DFT results

Task: estimate the r2SCAN+rVV10 result for a vacuum-separated Hf0.5Zr0.5O2 (100) slab containing 6 cation planes and constructed from the non-centrosymmetric orthorhombic structure (space group Pca2_1) (polar axis c, Hf and Zr in alternate planes, 1×2 cell, bare, doped with 1 Ti for Hf per 51 Å² cell, dopants in the middle layers) (remark: not checked against measurements; the doped film is only metastable).
Answer: mean effective coordination number of Ti 4.4, mean bond length of Ti 1.891 Å, mean Bader charge of Ti 2.30 e and mean change in the bond vectors far from the dopants 0.14 Å

Q: What does r2SCAN+rVV10 give for single Y atom on a freestanding 1L graphene sheet with no defects (initial adsorption site, periodic layer of 72 atoms per supercell)?
A: The work function (on the atom's side) is 3.20 eV.

Q: What does HSE06+rVV10 on r2SCAN+rVV10 geometries give for one magnesium atom on an unsupported, defect-free monolayer of 1T-PtSe2 (remark: the same calculation in r2SCAN+rVV10 missed its lab check; may not be converged)?
A: The binding energy (at its deepest site, against the free atom, positive if bound) is 1.57 eV and the energy relative to the free atom (at the transition state for passing through) is 0.20 eV.

Q: What does r2SCAN-D4/SMD//B3LYP-D4 give for the aqueous cleavage of the Si-Si bond of Si(SiH3)(CH3)(OH)-SiH3 (a cluster model of silicon with carbon) by F⁻ (3 added explicit waters, c(etchant) = 1 mol/L, along the associative path) (remark: this method missed its lab check)?
A: The Gibbs energy barrier at 25 °C (largest rise from the reactants or any minimum reached first) is 64.9 kJ/mol and the log10 of the Eyring rate per bond in s⁻¹ (25 °C, 1 mol/L of etchant) is 1.4.

Task: estimate the r2SCAN on r2SCAN+rVV10 geometries result for a C atom (bonded to 3 H and Al; C-Al 1.95 Å) of intact adsorbed AlMe2Cl on hydroxylated monoclinic HfO2(-111), with 2.3 terminal OH and 2.3 bridging OH per nm² (coverage 0.76 per nm²).
Answer: Bader charge of C (ground state) -0.65 e, Bader charge of C (with the core hole, counting its charge) -1.35 e and adsorbate's gain of Bader electrons with the core hole (which overstates the charge transfer) 0.11

Task: estimate the r2SCAN + Landauer transport result for the (11-26) twin boundary in WC-type TaN (remark: this method missed its lab check on pure metals' clean boundaries; sensitive to the cell, as the crystal has few channels).
Answer: specific resistance 183 fΩ m², mean electron reflection probability 81.9 % and Landauer conductance per area 0.004465 ×10¹⁵ S/m²

Q: What does HSE06 hybrid DFT give for gold at an interstitial site in alpha-quartz silicon(IV) oxide (space group P3_221, no. 154) (charge +2, spin 1/2, about C2 symmetry, nucleus: O with 2 Si at 1.62 to 1.66 Å, 2.58 Å from the atom with the most spin, mean of 2 alike)?
A: The principal ¹⁷O hyperfine value (smallest in size) is -16.5 MHz, the principal ¹⁷O hyperfine value (middle in size) is -16.6 MHz, the principal ¹⁷O hyperfine value (largest in size) is -33.7 MHz and the core-polarization part of the isotropic ¹⁷O hyperfine coupling is 4.23 MHz.

Task: estimate the ωB97M-V/C-PCM//B3LYP-D4 result for the aqueous cleavage of the Al-Sb bond of Al(OH)2(H2O)-SbH2 (a cluster model of AlSb) by water (3 further explicit waters, in pure water, hydrolysis) (remark: this method missed its lab check; includes the metal's uptake of water; the metal may hold too few waters).
Answer: Gibbs energy of the reactant complex relative to the separated reactants (25 °C) -22.0 kJ/mol, Gibbs energy of the first transition state relative to the separated reactants (Al-Sb breaks, 25 °C) 4.5 kJ/mol, Gibbs energy of the intermediate relative to the separated reactants (with the bond broken and no new group other than water on the metal, 25 °C) -1.5 kJ/mol, Gibbs energy of the second transition state relative to the separated reactants (H transfer, 25 °C) 2.1 kJ/mol and Gibbs energy of the product complex relative to the separated reactants (25 °C) -71.2 kJ/mol

Task: estimate the ωB97M-V/C-PCM//B3LYP-D4 result for the reaction in water in which H2O2, acting with the H3O⁺ cation, oxidizes the Si–Ge bond of Si(GeH3)(OH)2-GeH3 (a molecular model of SiGe) (multi-step oxidation pathway, 3 extra explicit waters, 1 mol L⁻¹ pre-associated etchant) (remark: this method missed its lab check; the change with temperature is unreliable; ωB97M-V's barriers for Ge and SiGe are far above those from measured etch rates).
Answer: log10 of the Eyring rate per bond in s⁻¹ (80 °C, 1 mol/L of preassociated etchant) 1.0

Task: estimate the r2SCAN+rVV10 result for one Rh ad-atom on Rh(111), θ_C = 1/4 (remark: this method missed its lab check on metal adatoms; the slab's magnetism may be an artefact; the added element's arrangement is assumed).
Answer: adsorption energy from the free atom (negative if bound) -6.806 eV

Task: estimate the GGA-PBEsol result for the band of the Si-H stretch of SiH3 bonded to Si (one mode per cell) at the reacting site after the step SiH4(g) → SiH3* + H* (at the two atoms of one dimer (bare Si and bare Si)) on clean Si0.75Ge0.25(001)-2×1 (supercell cross-section 2.4 nm²) (remark: the product may have lower forms).
Answer: mean length of the stretching bonds 1.500 Å

Q: What does ωB97X-D3(BJ) give for the gas-phase silylation Ti(N(CH3)2)2Cl2 + SiH4 → Ti(N(CH3)2)(SiH3)Cl2 + HN(CH3)2?
A: The reaction entropy at 298 K and 1 bar is 29.5 J/(mol K) and the zero-point contribution to the reaction enthalpy is 9.9 kJ/mol.

Task: estimate the r2SCAN on r2SCAN+rVV10 geometries result for a surface Ru atom (bonded to 9 Ru, and to Al and C of the adsorbate; 0.1 Å above the adsorbate-free surface's top heavy atom; one of 2 alike) beside intact adsorbed AlHMe2 on adsorbate-free Ru(0001) (coverage = 0.99/nm2) (remark: at best metastable, as a reacted form is lower).
Answer: Bader charge of Ru (ground state) -0.15 e and Bader charge of Ru (with the core hole, counting its charge) -0.38 e

Q: What does r2SCAN meta-GGA give for an O atom (bonded to 2 Ta at 1.83 to 2.02 Å with an angle of 139°; 4.0 Å into the amorphous Ta2O5 from the electrode's outer plane) in a stack of metal-insulator-metal stack (amorphous Ta2O5, TiN(001) electrodes, O excess of 5.2 atoms/nm²) (remark: one small model of the interface)?
A: The Bader charge of O (ground state) is -1.17 e and the gain of electrons on the atom with a core hole (in the bands within about 1 eV of the Fermi level) is 0.00.

Q: What does PBEsol ΔSCF on HSE06 geometries give for an O atom (bonded to 1 Si at 1.53 Å; 0.0 Å from the defect's centre; 5.4 Å into the amorphous SiO2 from the interface) at an O dangling bond (backed by one Si) (charge -1; 5.5 Å into the amorphous SiO2 from the interface) in a stack of SiO2 on Si0.75Ge0.25(001) pseudomorphic to Si (remark: atoms' shifts narrowly missed their lab check; one small model of the interface; the alloy is an ordered stand-in)?
A: The core-level O 1s binding-energy shift (relative to the mean line inside the amorphous SiO2 without the defect) is -5.19 eV, the initial-state part of the O 1s shift (relative to the mean line inside the amorphous SiO2 without the defect) is -4.64 eV and the final-state (screening) part of the O 1s shift (relative to the mean line inside the amorphous SiO2 without the defect) is -0.55 eV.

Task: estimate the PBEsol on r2SCAN+rVV10 geometries result for a vacuum-separated Hf0.5Zr0.5O2 (101) slab containing 8 cation planes and constructed from the non-centrosymmetric orthorhombic structure (space group Pca2_1) (P_s along c, interleaved Hf and Zr atomic layers, double-sided H2O adsorption, 5 per side per 37 Å² cell) (remark: not checked against measurements; some molecules are loosely bound and turn easily; sensitive to the arrangement of H).
Answer: vacuum level at the polarization's positive face minus that at its negative face -3.54 eV